Computed values

cubic BAs, Ge(As) center, charge -1, no free-carrier scattering by HSE06 (partly with r2SCAN force constants) + T-matrix and Boltzmann transport (remark: the same calculation in r2SCAN missed its lab check on dopants that give free carriers; the change in the bonds probably reaches beyond the atoms calculated) -> lattice thermal conductivity at 300 K (1e17 defects/cm³) 1620 W/(m K), lattice thermal conductivity at 300 K (1e18 defects/cm³) 1610 W/(m K), lattice thermal conductivity at 300 K (1e19 defects/cm³) 1480 W/(m K), lattice thermal conductivity at 300 K (1e20 defects/cm³) 920 W/(m K), lattice thermal conductivity at 300 K (1e21 defects/cm³) 322 W/(m K)
wurtzite AlN [P63mc], P on Al's site, charge -2, P relaxed off the site, no free-carrier scattering, averaged over directions by PBEsol (partly with r2SCAN force constants) + T-matrix and Boltzmann transport (remark: the same calculation in r2SCAN missed its lab check on dopants that give free carriers; the defect's scattering is probably a little low) -> lattice thermal conductivity at 300 K (1e17 defects/cm³) 310 W/(m K), lattice thermal conductivity at 300 K (1e18 defects/cm³) 294 W/(m K), lattice thermal conductivity at 300 K (1e19 defects/cm³) 216 W/(m K), lattice thermal conductivity at 300 K (1e20 defects/cm³) 84.0 W/(m K)
wurtzite BeO [P6₃mc], Ge(Be) center, charge +2, no free-carrier scattering, 1e20 defects/cm³, averaged over directions by PBEsol (partly with r2SCAN force constants) + T-matrix and Boltzmann transport (remark: the same calculation in r2SCAN missed its lab check on dopants that give free carriers) -> lattice thermal conductivity at 300 K (with only the defect's mass change) 191 W/(m K)
wurtzite ZnO, C(O) center, neutral, 2 unpaired electrons, averaged over directions by PBEsol (partly with r2SCAN force constants) + T-matrix and Boltzmann transport (remark: the same calculation in r2SCAN missed its lab check; leaves out scattering by the defect's spin or reorientation; the change in the bonds probably reaches beyond the atoms calculated; from a small supercell, whose images affect the defect strongly) -> lattice thermal conductivity at 300 K (1e17 defects/cm³) 46.4 W/(m K), lattice thermal conductivity at 300 K (1e18 defects/cm³) 46.2 W/(m K), lattice thermal conductivity at 300 K (1e19 defects/cm³) 45.1 W/(m K), lattice thermal conductivity at 300 K (1e20 defects/cm³) 37.0 W/(m K), lattice thermal conductivity at 300 K (1e21 defects/cm³) 17.8 W/(m K)
4H-SiC [P63mc], Ge on Si's site, 4H polytype, hexagonal (h) Si site, neutral, 1e20 defects/cm³ by PBEsol (partly with r2SCAN force constants) + T-matrix and Boltzmann transport (remark: the same calculation in r2SCAN missed its lab check) -> lattice thermal conductivity at 300 K (perpendicular to c) 221 W/(m K), lattice thermal conductivity at 300 K (along c) 196 W/(m K)
beta-Ga₂O₃, Hf(Ga) center, octahedral Ga site, charge +1, no free-carrier scattering, averaged over directions by r2SCAN + T-matrix and Boltzmann transport (remark: this method missed its lab check on dopants that give free carriers; the defect's scattering is probably a little low) -> lattice thermal conductivity at 300 K (1e17 defects/cm³) 18.7 W/(m K), lattice thermal conductivity at 300 K (1e18 defects/cm³) 18.7 W/(m K), lattice thermal conductivity at 300 K (1e19 defects/cm³) 18.0 W/(m K), lattice thermal conductivity at 300 K (1e20 defects/cm³) 14.7 W/(m K), lattice thermal conductivity at 300 K (1e21 defects/cm³) 8.40 W/(m K)
zinc-blende BP, Cl(P) center, charge +2, no free-carrier scattering, 1e20 defects/cm³ by HSE06 (partly with r2SCAN force constants) + T-matrix and Boltzmann transport (remark: the same calculation in r2SCAN missed its lab check on dopants that give free carriers; from a small supercell, whose images affect the defect strongly) -> lattice thermal conductivity at 300 K (free paths limited by boundaries to 20 nm) 28.1 W/(m K), lattice thermal conductivity at 300 K (free paths limited by boundaries to 100 nm) 63.1 W/(m K), lattice thermal conductivity at 300 K (free paths limited by boundaries to 1000 nm) 104 W/(m K)
alpha-Al2O3 [R-3c], averaged over directions by PBEsol (partly with r2SCAN force constants) + Boltzmann transport (3- and 4-phonon scattering) (remark: not checked against measurements) -> lattice thermal conductivity at 300 K (isotopically pure) 36.5 W/(m K)
C [Fd-3m], Ce on C's site, charge +2, no free-carrier scattering by r2SCAN + T-matrix and Boltzmann transport (remark: this method missed its lab check on dopants that give free carriers) -> lattice thermal conductivity at 300 K (1e17 defects/cm³) 2310 W/(m K), lattice thermal conductivity at 300 K (1e18 defects/cm³) 2080 W/(m K), lattice thermal conductivity at 300 K (1e19 defects/cm³) 1260 W/(m K), lattice thermal conductivity at 300 K (1e20 defects/cm³) 364 W/(m K)
zinc-blende AlAs, P(As) center, neutral by HSE06 (partly with r2SCAN force constants) + T-matrix and Boltzmann transport (remark: the same calculation in r2SCAN missed its lab check) -> lattice thermal conductivity at 300 K (1e17 defects/cm³) 100 W/(m K), lattice thermal conductivity at 300 K (1e18 defects/cm³) 99.2 W/(m K), lattice thermal conductivity at 300 K (1e19 defects/cm³) 92.3 W/(m K), lattice thermal conductivity at 300 K (1e20 defects/cm³) 64.2 W/(m K), lattice thermal conductivity at 300 K (1e21 defects/cm³) 28.0 W/(m K)
zinc-blende InAs [F-43m, no. 216], Er on the In site, neutral by PBEsol (partly with r2SCAN force constants) + T-matrix and Boltzmann transport (remark: the same calculation in r2SCAN missed its lab check; the host's gap nearly or wholly closes in this functional) -> lattice thermal conductivity at 300 K (1e17 defects/cm³) 20.8 W/(m K), lattice thermal conductivity at 300 K (1e18 defects/cm³) 20.4 W/(m K), lattice thermal conductivity at 300 K (1e19 defects/cm³) 17.8 W/(m K), lattice thermal conductivity at 300 K (1e20 defects/cm³) 11.3 W/(m K), lattice thermal conductivity at 300 K (1e21 defects/cm³) 5.46 W/(m K)
zinc-blende AlP, Zn(Al) center, charge -1, no free-carrier scattering, 1e20 defects/cm³ by PBEsol (partly with r2SCAN force constants) + T-matrix and Boltzmann transport (remark: the same calculation in r2SCAN missed its lab check on dopants that give free carriers) -> lattice thermal conductivity at 300 K (with only the defect's mass change) 56.2 W/(m K)
cubic In₂O₃, Ag(In) center, C2-symmetric In site, neutral, 1e20 defects/cm³ by HSE06 (partly with r2SCAN force constants) + T-matrix and Boltzmann transport (remark: the same calculation in r2SCAN missed its lab check; the change in the bonds probably reaches beyond the atoms calculated) -> lattice thermal conductivity at 300 K (with only the defect's mass change) 12.8 W/(m K), lattice thermal conductivity at 300 K (with only the defect's force-constant change) 12.2 W/(m K)
wurtzite GaN, Ge(Ga) center, charge +1, no free-carrier scattering, 1e20 defects/cm³, averaged over directions by HSE06 (partly with r2SCAN force constants) + T-matrix and Boltzmann transport (remark: the same calculation in r2SCAN missed its lab check on dopants that give free carriers) -> lattice thermal conductivity at 300 K (with only the defect's mass change) 238 W/(m K)
MgO [Fm-3m], As on Mg's site, charge +1, no free-carrier scattering, 1e20 defects/cm³ by HSE06 (partly with r2SCAN force constants) + T-matrix and Boltzmann transport (remark: the same calculation in r2SCAN missed its lab check on dopants that give free carriers; the defect's scattering is probably a little low) -> lattice thermal conductivity at 300 K (with only the defect's force-constant change) 48.2 W/(m K)
zinc-blende GaAs [F-43m], interstitial N, charge -1, no free-carrier scattering, 1e20 defects/cm³ by PBEsol (partly with r2SCAN force constants) + T-matrix and Boltzmann transport (remark: the same calculation in r2SCAN missed its lab check on dopants that give free carriers; the defect's scattering is probably a little low; from a small supercell, whose images affect the defect strongly; rough, as it relaxed to another structure than r2SCAN's; that move may be an artifact of one k-point; rough, as its distortion may be an artifact of one k-point) -> lattice thermal conductivity at 300 K (free paths limited by boundaries to 20 nm) 4.56 W/(m K), lattice thermal conductivity at 300 K (free paths limited by boundaries to 100 nm) 8.01 W/(m K), lattice thermal conductivity at 300 K (free paths limited by boundaries to 1000 nm) 12.2 W/(m K)
ZnInGaO₄ [R3m], ordered model by r2SCAN + Boltzmann transport (3- and 4-phonon and isotope scattering) (remark: not checked against measurements; the real, disordered material conducts heat much less well) -> lattice thermal conductivity at 300 K (perpendicular to c) 27.3 W/(m K), lattice thermal conductivity at 300 K (along c) 19.6 W/(m K)
BN [F4̄3m], Niᵢ center, charge +2, 2 unpaired electrons, no free-carrier scattering, 1e20 defects/cm³ by HSE06 (partly with r2SCAN force constants) + T-matrix and Boltzmann transport (remark: the same calculation in r2SCAN missed its lab check on dopants that give free carriers; the defect's scattering is probably a little low; leaves out scattering by the defect's spin or reorientation) -> lattice thermal conductivity at 300 K (with only the defect's force-constant change, as if it had no mass) 332 W/(m K)
rutile SnO2 [P42/mnm], Zr on Sn's site, neutral, 1e20 defects/cm³, averaged over directions by HSE06 (partly with r2SCAN force constants) + T-matrix and Boltzmann transport (remark: the same calculation in r2SCAN missed its lab check) -> lattice thermal conductivity at 300 K (free paths limited by boundaries to 20 nm) 11.8 W/(m K), lattice thermal conductivity at 300 K (free paths limited by boundaries to 100 nm) 22.5 W/(m K), lattice thermal conductivity at 300 K (free paths limited by boundaries to 1000 nm) 35.6 W/(m K)
AlSb [F4̄3m], Te(Sb) center, charge +1, no free-carrier scattering, 1e20 defects/cm³ by HSE06 (partly with r2SCAN force constants) + T-matrix and Boltzmann transport (remark: the same calculation in r2SCAN missed its lab check on dopants that give free carriers; the defect's scattering is probably a little low) -> lattice thermal conductivity at 300 K (free paths limited by boundaries to 20 nm) 5.96 W/(m K), lattice thermal conductivity at 300 K (free paths limited by boundaries to 100 nm) 16.8 W/(m K), lattice thermal conductivity at 300 K (free paths limited by boundaries to 1000 nm) 39.3 W/(m K)
zinc-blende Ge₀.₅Si₀.₅, Ga(Ge) center, ordered model, charge -1, no free-carrier scattering by HSE06 (partly with r2SCAN force constants) + T-matrix and Boltzmann transport (remark: the same calculation in r2SCAN missed its lab check on dopants that give free carriers; the real, disordered material conducts heat much less well) -> lattice thermal conductivity at 300 K (1e17 defects/cm³) 133 W/(m K), lattice thermal conductivity at 300 K (1e18 defects/cm³) 133 W/(m K), lattice thermal conductivity at 300 K (1e19 defects/cm³) 131 W/(m K), lattice thermal conductivity at 300 K (1e20 defects/cm³) 117 W/(m K), lattice thermal conductivity at 300 K (1e21 defects/cm³) 74.5 W/(m K)
monoclinic HfO₂ [P2₁/c], O vacancy, threefold O site, charge +2, no free-carrier scattering, averaged over directions by PBEsol (partly with r2SCAN force constants) + T-matrix and Boltzmann transport (remark: the same calculation in r2SCAN missed its lab check on dopants that give free carriers; the defect's scattering is probably a little low; the host's anharmonic force constants fit less well than usual; a lower structure may have been missed; this charge state may not be the stable one) -> lattice thermal conductivity at 300 K (1e17 defects/cm³) 13.1 W/(m K), lattice thermal conductivity at 300 K (1e18 defects/cm³) 13.1 W/(m K), lattice thermal conductivity at 300 K (1e19 defects/cm³) 12.8 W/(m K), lattice thermal conductivity at 300 K (1e20 defects/cm³) 10.8 W/(m K), lattice thermal conductivity at 300 K (1e21 defects/cm³) 5.94 W/(m K)
beta-Si₃N₄ [P6₃/m], As(N) center, 6h N site, neutral, As relaxed off the site, 1e20 defects/cm³, averaged over directions by PBEsol (partly with r2SCAN force constants) + T-matrix and Boltzmann transport (remark: the same calculation in r2SCAN missed its lab check; may not be converged in the phonon mesh; this method makes the pure crystal's conductivity far too high) -> lattice thermal conductivity at 300 K (free paths limited by boundaries to 20 nm) 16.0 W/(m K), lattice thermal conductivity at 300 K (free paths limited by boundaries to 100 nm) 27.8 W/(m K), lattice thermal conductivity at 300 K (free paths limited by boundaries to 1000 nm) 41.4 W/(m K)